Au2UBa2S5 (space group C2/m, no. 12); DFT (PBEsol) (remark: without LO-TO splitting); top zone-centre optical mode: 304 cm-1
Ta3Co2Cu3 (space group P-62m); MS1; density of states N(E) averaged over approximately E_F ± 0.2 eV: 0.603 states/eV per atom
GaZn2Au8 (space group C2/m, no. 12); MACE-MPA-0 (machine-learned potential); lowest Γ-point phonon frequency excluding acoustic modes (imaginary reported as negative): 24.33 cm-1
UPtSn (space group P-62m), +1% uniaxial strain along [1-100]; HISS; density of states N(E) averaged over approximately E_F ± 0.2 eV: 0.217 states/eV per atom; spin polarization near the Fermi level: 41.05 %; highest spin moment of any atom: 2.715 μB
PtFeBa2O6 (space group Fm-3m, no. 225), (110) plane strained biaxially by +1.6%; MS2; magnetic moment per atom: 0.6 Bohr magnetons per atom
NbTa2ZrHfC5 (space group Imm2, no. 44), (001) plane strained biaxially by +3%; PET-OMAD-S (machine-learned potential); volume: 12 Å³/atom
W4Ru5Al (space group P4/mmm); BEEF-vdW; volume: 15 Å³/atom
MnFe8Co3Pt4 (space group P4mm); DFT (PBEsol); density of states N(E) averaged over approximately E_F ± 0.4 eV: 0.976 states/eV per atom; spin polarization near the Fermi level: -30.12 %; highest spin moment of any atom: 2.948 μB
CuGa2SbSe2 (space group I-4m2); PET-MAD-S 1.6 (machine-learned potential); volume: 24 Å³/atom
RbCrVCl6 (space group P-31c), +1.5% biaxial strain in the (0001) plane, other dimensions held; r2SCANh; magnetic moment per atom: 0.7 Bohr magnetons per atom
NiMg2Sr (space group Cmcm, no. 63); LAK (remark: doubtful: the k-mesh, or the interpolation on it, may be too coarse); density of states N(E) averaged over approximately E_F ± 0.2 eV: 0.694 states/eV per atom
Sn4Ca2Ba (space group Immm, no. 71); WC; density of states N(E) averaged over approximately E_F ± 0.2 eV: 0.471 states/eV per atom
CaMgAuSi2 (space group I-4m2); AM05; volume: 19 Å³/atom
Sn3PtS8 (space group P-3m1); r2SCAN+D3(BJ) (remark: doubtful); c-axis lattice parameter: 22.99 Å
RuLaNaH6 (space group F-43m, no. 216); WC (remark: without LO-TO splitting); top zone-centre optical mode: 1795 cm-1
PdNi4La2Si3 (space group P-4m2, no. 115); r2SCAN meta-GGA; density: 7.117 g cm⁻³; mean distance to the closest neighbouring atom: 2.518 Å; a: 4.099 Å; c-axis lattice parameter: 9.766 Å; Pd-site bond length averaged over the 4 nearest neighbours: 2.485 Å
In2Cu3 (space group C2/m, no. 12); r2SCAN meta-GGA; minimum nearest-neighbour distance for Cu: 2.467 Å
Al4CuNi2Pt (space group P4mm, no. 99); vdW-DF-cx; density of states N(E) averaged over approximately E_F ± 0.2 eV: 0.321 states/eV per atom
B1 YSe; HSE06 hybrid DFT; density of states N(E) averaged over approximately E_F ± 0.2 eV: 0.448 states/eV per atom; Fermi-surface average of v_F: 9.394 10⁵ m/s
LaYAl2O6 (space group Imm2), at 3 GPa; SevenNet-0 (machine-learned potential); volume: 11 Å³/atom
TaCoIr (space group Pmmm); r2SCAN meta-GGA; E_form: -0.4 eV/atom
Cs2Zn2SbP (space group P-6m2), on the lattice of Cs2Zn2AsP; DFT (PBEsol); density of states N(E) averaged over approximately E_F ± 0.2 eV: 0.103 states/eV per atom
Al4Co5Ge (space group P4/mmm, no. 123); HSE06 hybrid DFT (remark: doubtful); spin polarization near the Fermi level: 12.45 %
AuPd3Fe (space group Cmcm, no. 63); HISS; density of states N(E) averaged over approximately E_F ± 0.2 eV: 0.233 states/eV per atom; spin polarization near the Fermi level: -6.90 %; highest spin moment of any atom: 3.712 μB